Crystal	Symmetry	Case	Theory	Remark	Volume [Å³/atom]
1T-SSeSn	-	+3% strain applied along the [112̄0] axis	PET-OMAD-S+D3(BJ) (machine-learned potential)	doubtful: it relaxed to a cell whose proportions differ from the given one's by over 8%	22.4
Cl₃Cs₂IPb	I4mm	-	r2SCAN	-	42.4